First-principles data

According to LDA on r2SCAN+rVV10 geometries, a free-standing (100) film of 6 cation layers cut from body-centred tetragonal (P42/mnm) ZnO (5.5 × 5.5 × 3.3 Å cell setting, 2×1 lateral supercell, uptake of 2 H2O per 36 Å² of each surface) (remark: not checked against measurements) has an E_rel (refs. bulk P63mc WZ and free H2O, 0 K) of 12.6 meV per cation and an energy of the parent crystal relative to bulk wurtzite (P63mc) of 73.0 meV per cation.